GFN1-xTB (tight binding) run on Sn3Ge8Si (space group P3m1) finished: c44 = 20.61 GPa, ν (Hill average) = 0.333, Vickers hardness HV from an empirical formula = 3.748 GPa, aggregate compressional wave velocity VP = 4.383 km/s, transverse elastic wave velocity in the polycrystal = 2.194 km/s, Debye temperature derived from elastic moduli = 247.6 K
SevenNet-l3i5 (machine-learned potential) run on CuSnAsSe (space group R3m) finished: c44 = 10.94 GPa, ν (Hill average) = 0.356, aggregate compressional wave velocity VP = 3.669 km/s, transverse elastic wave velocity in the polycrystal = 1.734 km/s, Debye temperature derived from elastic moduli = 198.4 K